Calculated properties

crystal  space group  system  functional  remark  result
tetragonal NbGaSr2O6  I4/m  -  N12  doubtful  directional harmonic mean hole mass ⟨1/m_h*⟩⁻¹ 1.517 m_0
monoclinic CoFCl  P21/m  -  r2SCAN+rVV10  doubtful  directional harmonic mean hole mass ⟨1/m_h*⟩⁻¹ 7.380 m_0
monoclinic SnSiS2Te2  P21  -  rev-vdW-DF2  doubtful  directional harmonic mean hole mass ⟨1/m_h*⟩⁻¹ 1.731 m_0
Mg2ZnAl3Sb3Te3  Cm  -  DFT-PBEsol  -  directional harmonic mean hole mass ⟨1/m_h*⟩⁻¹ 0.200 m_0; VRH shear modulus G 20.74 GPa; E_VRH 54.14 GPa; maximum zone-centre vibrational frequency of the computational cell 306.4 cm⁻¹; mixing energy relative to ZnAlSbTe and MgAlSbTe in the R3m structure 2.139 meV per atom; Poisson's ratio from the Hill-averaged bulk and shear moduli 0.306
tetragonal ZnCd4SeTe4  I-4m2  -  r2SCAN+SOC  -  directional harmonic mean hole mass ⟨1/m_h*⟩⁻¹ 0.175 m_0
monoclinic Mo3W2S9Se  Cm  -  DFT (LDA)  -  directional harmonic mean hole mass ⟨1/m_h*⟩⁻¹ 0.744 m_0
tetragonal Ba2PbSr3B2N6  I4mm  -  DFT (r2SCAN)  doubtful  directional harmonic mean hole mass ⟨1/m_h*⟩⁻¹ 0.714 m_0
monoclinic Ba2CN2I2  C2/m  -  DFT (r2SCAN)  -  directional harmonic mean hole mass ⟨1/m_h*⟩⁻¹ 1.312 m_0
monoclinic Cu2I4BrCl  Pm  -  DFT-PBEsol  -  directional harmonic mean hole mass ⟨1/m_h*⟩⁻¹ 1.434 m_0; VRH shear modulus G 9.57 GPa; E_VRH 24.38 GPa; maximum zone-centre vibrational frequency of the computational cell 204.8 cm⁻¹; mixing energy relative to CuI2Br and CuI2Cl in the P21/m structure 2.046 meV per atom; Poisson's ratio from the Hill-averaged bulk and shear moduli 0.274
monoclinic Ga2AlCd3As3Se3  Cm  -  DFT (r2SCAN)  -  directional harmonic mean hole mass ⟨1/m_h*⟩⁻¹ 0.166 m_0; VRH shear modulus G 28.52 GPa; E_VRH 74.09 GPa; mixing energy relative to CdAlAsSe and CdGaAsSe in the R3m structure 0.941 meV per atom; Poisson's ratio from the Hill-averaged bulk and shear moduli 0.299; polycrystalline longitudinal sound velocity 4.354 km s⁻¹
monoclinic ScNa2SbSe4  P2/m  -  SG4  doubtful  directional harmonic mean hole mass ⟨1/m_h*⟩⁻¹ 0.322 m_0
triclinic Ti5SiO12  P1  -  DFT-PBEsol  doubtful  directional harmonic mean hole mass ⟨1/m_h*⟩⁻¹ 2.511 m_0
orthorhombic GaInBaO4  Imma  -  MS-B86bl  doubtful  directional harmonic mean hole mass ⟨1/m_h*⟩⁻¹ 2.439 m_0
rhombohedral Sn3SiS6  R3  -  AK13  -  directional harmonic mean hole mass ⟨1/m_h*⟩⁻¹ 1.139 m_0
orthorhombic Sn2CaS5  Pmmn  free-standing 2D crystal, 2 layers  N12  -  directional harmonic mean hole mass ⟨1/m_h*⟩⁻¹ 0.761 m_0
monoclinic Ga2Te4Se  C2/m  -  rVV10  doubtful: the gap is so narrow that the bands may be inverted  directional harmonic mean hole mass ⟨1/m_h*⟩⁻¹ 0.270 m_0